Calculated properties

wurtzite GaN (space group P63mc), Mn on Ga's site, charge -1, spin 5/2, about C3v symmetry, nucleus: Ga with 4 N at 1.90 to 1.96 Å, 3.19 Å from the atom with the most spin, mean of 6 alike by PBEsol on HSE06 geometries (remark: the isotropic part lacks core polarization) → A_iso(⁶⁹Ga) 11.8 MHz, anisotropic part (A∥ − a_iso)/2 of the ⁶⁹Ga hyperfine interaction 0.57 MHz
zinc-blende gallium arsenide, Ga on the As site (GaAs), charge +1, spin 3/2, about Td symmetry, nucleus: Ga with 4 Ga at 2.56 to 2.59 Å, part of the defect and with the most spin by PBEsol on HSE06 geometries (remark: the ground state is unsure; the isotropic part lacks core polarization) → A_iso(⁶⁹Ga) -31.4 MHz, anisotropic part (A∥ − a_iso)/2 of the ⁶⁹Ga hyperfine interaction 0.00 MHz
beta-gallium oxide, As-for-O substitution (AsO), charge 0, spin 1/2, on the O site with 3 Ga at a mean 1.91 Å, about Cs symmetry, nucleus: Ga with 4 O at 1.84 to 1.87 Å, 3.02 Å from the atom with the most spin, mean of 2 alike by DD-PBE0 on HSE06 geometries (remark: this charge is never the stable one; the isotropic part lacks core polarization) → A_iso(⁶⁹Ga) -29.8 MHz, anisotropic part (A∥ − a_iso)/2 of the ⁶⁹Ga hyperfine interaction 1.77 MHz
cubic gallium phosphide, P self-interstitial (P_i), charge 0, spin 1/2, about Cs symmetry, nucleus: Ga with 4 P at 2.33 to 2.41 Å, 2.78 Å from the atom with the most spin, mean of 2 alike by DD-PBE0 on HSE06 geometries (remark: the isotropic part lacks core polarization) → A_iso(⁶⁹Ga) 22.1 MHz, anisotropic part (A∥ − a_iso)/2 of the ⁶⁹Ga hyperfine interaction -2.32 MHz
monoclinic IGZO (space group P2/m), Sn-vacancy pair (SnIn–VZn), Ga and Zn ordered in rows, charge 0, spin 1/2, on the In site with 6 O at a mean 2.19 Å, about C1 symmetry, nucleus: Ga with 5 O at 1.86 to 2.17 Å, 1.89 Å from the atom with the most spin by HSE06 hybrid DFT (remark: this charge is never the stable one; the isotropic part lacks core polarization) → A_iso(⁶⁹Ga) -99.1 MHz, anisotropic part (A∥ − a_iso)/2 of the ⁶⁹Ga hyperfine interaction -1.03 MHz